{"formula": "CuF", "sg": "F-43m", "xc": "HSE06+D3", "average volume per atom [Å^3/atom]": 13.9}
{"formula": "α-manganese sulfate", "xc": "r2SCANh", "remark": "in its own antiferromagnetic order", "magnetic moment [μ_B/atom]": 0.00}
{"formula": "Pb₅Ge₃O₁₁ (lead germanate)", "sg": "P3", "xc": "HSE06 hybrid DFT", "cell length a [Å]": 10.373, "c lattice constant [Å]": 10.827, "lab value": "a = 10.19, c = 10.624 Å (ferroelectric, trigonal P3)"}
{"formula": "titanite-type CaSi₂O₅", "sg": "C2/c", "xc": "rev-vdW-DF2", "computed min. direct gap [eV]": 5.16}